{"formula": "wurtzite gallium nitride", "case": "In_{Ga}–Mn_{Ga} pair, charge +1, spin 3/2, about C1 symmetry, nucleus: Ga with 4 N at 1.93 to 2.01 Å, 3.18 Å from the atom with the most spin", "xc": "HSE06", "remark": "the isotropic part lacks core polarization", "isotropic ⁶⁹Ga hyperfine coupling a [MHz]": 18.7, "axial ⁶⁹Ga hyperfine coupling b (A∥ = a + 2b) [MHz]": 1.06}